Computed values

crystal	space group	case	method	remark	result	experiment
BiSbSe2Te	#160	-	PBE+D3(BJ)	-	elastic stiffness constant C13 26.33 GPa; elastic stiffness constant C33 47.82 GPa; elastic stiffness constant C44 33.17 GPa; VRH Poisson's ratio 0.243	-
GePb3C4	R3m	at 15 GPa	LAK	-	DOS near E_F (about ±0.2 eV) 0.142 states/eV per atom	-
AlBNP	#187	-0.8% (0001) biaxial strain	PBE+D3(BJ)	doubtful	static dielectric constant ε_0 16	-
ZrSeTe	-	sheet	rSCAN	-	work function 5.0 eV	-
Ru2Pb3S7	#12	at 1 GPa	LDA	-	DOS near E_F (about ±0.4 eV) 0.498 states/eV per atom	-
AlScO3	#156	at 10 GPa	GW (G₀W₀@PBE)	-	computed E_gap 5.8 eV	-
δ-TiN	-	-	PBEsol	-	DOS near E_F (about ±0.2 eV) 0.398 states/eV per atom; mean Fermi velocity ⟨v_F⟩ 7.427 10⁵ m/s; VRH shear modulus G 198.3 GPa; Hill-averaged Young's modulus 488.5 GPa; elastic stiffness constant C11 644.3 GPa; elastic stiffness constant C12 133.3 GPa	shear modulus 176.2 GPa, Young's modulus 350 GPa, C11 625 GPa (cubic), C12 165 GPa (cubic)
HfTe2	-	2D form	r²SCAN	doubtful	lowest optical-branch frequency at the BZ center (negative for an imaginary mode) 75.54 cm⁻¹	-
MnS2	#227	-	PBEsol	doubtful: it includes the strain energy of another functional's geometry	ΔE relative to the pyrite structure 22.52 meV/atom	-
zinc blende GaN	-	uniaxially strained by +1.5% along [111]	Stillinger-Weber (force field)	-	lowest optical-branch frequency at the BZ center (negative for an imaginary mode) 859.8 cm⁻¹	-
Sn8Pd3Au5	#164	-1.5% (0001) biaxial strain	r²SCAN	-	ε_⊥ (normal to the (0001) plane) 1.611 %	-
TiZrSi4	#38	-1.2% (100) biaxial strain	MACE-MPA-0 (machine-learned potential)	-	cell volume per atom 15 Å3/atom	-
Zn2CdS2Te	#44	cell parameters taken from MgZn2S2Te	PBE	-	lowest optical-branch frequency at the BZ center (negative for an imaginary mode) 42.83 cm⁻¹	-
HgCd4Mg3Te8	#6	-	MACE-MPA-0 (machine-learned potential)	-	formation enthalpy -0.6 eV atom⁻¹	-
Co2SSe	#115	-	PBEsol	-	DOS near E_F (about ±0.4 eV) 1.013 states/eV per atom	-
Sc2O2Te	I4/mmm	-1% uniaxial strain along [001]	PBE	-	elastic strain energy 0.727 meV/atom; uniaxial stress (+ tensile, − compressive) -1.330 GPa	-
AlB7P8	#25	-	r2SCAN+D3(BJ)	-	computed E_gap 0.4 eV	-
Cd4SeTe3	#115	-	r²SCAN	-	cell volume per atom 34 Å3/atom	-
SnZnIn2O4	#164	-	MACE-MPA-0 (machine-learned potential)	doubtful: it relaxed to a cell whose proportions differ from the given one's by over 8%	lowest optical-branch frequency at the BZ center (negative for an imaginary mode) 11.57 cm⁻¹	-
rock salt LaTe	-	-	PBEsol	-	DOS near E_F (about ±0.2 eV) 0.572 states/eV per atom; mean Fermi velocity ⟨v_F⟩ 8.326 10⁵ m/s; VRH shear modulus G 22.13 GPa; Hill-averaged Young's modulus 59.36 GPa; elastic stiffness constant C11 161.4 GPa; elastic stiffness constant C12 12.64 GPa	-
VTaO5	#11	+3.6% (001) biaxial strain	PBE+D3(BJ)	doubtful	electron band mass 1.96 m_0	-
NbTiO4	#166	-	SevenNet-0 (machine-learned potential)	-	cell volume per atom 10 Å3/atom	-
AlGa3O6	#146	-	r²SCAN	-	compression modulus 240 GPa	-
ZrPb2GeN4	#8	-	PBEsol	-	electron band mass 0.50 m_0	-